Simulation summary

- CoPd4Pt3 (space group C2/m): EAM (force field) volume 14 Å³/atom